First-principles data

ordered ScTe0.5S0.5 (P6_3/mmc)
functional: MACE-MPA-0 (machine-learned potential)
incompressibility: 76 GPa

V3Ru5 (Pbam)
functional: MACE-MPA-0 (machine-learned potential)
incompressibility: 257 GPa

BaCrO4 (barium chromate(VI)) (I4_1/amd), (100) slab, 3.9 Å film
functional: DFT-HSE06
E_surf: 0.2 J m-2

SrLaAgSe3 (Cmcm), neutral H interstitial defect, 36-atom cell, from the pure elements
functional: r2SCAN-L
remark: doubtful: it includes the strain energy of another functional's geometry
energy of formation: 1.9 eV

SrHOI (C2/m)
functional: DFT-PBEsol
ε(0): 8

Y2RuNi(110) (Fm-3m), 9.5 Å film
functional: HSEsol
remark: doubtful: it includes the strain energy of another functional's geometry
E_surf: 1.5 J m-2

NbCrN (P4/nmm), neutral B interstitial, 24-atom cell
functional: DFT-r2SCAN
electronic DOS in a window of about ±0.4 eV centered on the Fermi energy: 0.368 states/eV per atom

Ag3SiTe4(010) (Pmn2_1), 7.6 Å film
functional: DFT-PBEsol
WF: 5.1 eV

Hf2Mo2C3Si (P3m1), P-for-C substitution (site 1 of 6), 5.56% P
functional: DFT-r2SCAN
lattice parameter a: 3.211 Å
lattice constant c: 23.07 Å
mean dopant-site bond length (CN = 6): 2.496 Å
ΔV/V (per-atom volumes): 1.845 %

HfTi2CrC4 (C2/m)
functional: DFT-HSE06
electronic DOS in a window of about ±0.2 eV centered on the Fermi energy: 0.192 states/eV per atom
spin polarization near E_F: 52.32 %
maximum local spin moment: 2.291 Bohr magnetons

Y2FeIr4P3 (C222), Co-for-Ir substitution (site 2 of 3), 1 in 12
functional: MACE-MPA-0 (machine-learned potential)
ΔE_sub: 0.1 eV

Y6CuBi2 (P31m), neutral Cu on the Y site (14-fold site), 27-atom cell
functional: DFT-PBEsol
remark: doubtful: two programs disagree under PBEsol
electronic DOS in a window of about ±0.4 eV centered on the Fermi energy: 1.146 states/eV per atom
M_tot per cell: 4.066 Bohr magnetons